Simulation summary

* UPd5Al2 (I4/mmm): r2SCAN CIELAB lightness L* 74, CIE 1976 a* coordinate -1, b* value -3, colour coordinate C* (CIELAB) 3
* Sr2MgCu3Ga4 (P-4m2): r2SCAN CIELAB lightness L* 88, CIE 1976 a* coordinate -7, b* value 21, colour coordinate C* (CIELAB) 22
* MgNi3Si6 (R-3m): r2SCAN CIELAB lightness L* 73, CIE 1976 a* coordinate -1, b* value -2, colour coordinate C* (CIELAB) 2
* Ti2Mo3Si4 (P21/c): r2SCAN CIELAB lightness L* 74, CIE 1976 a* coordinate 2, b* value 1, colour coordinate C* (CIELAB) 2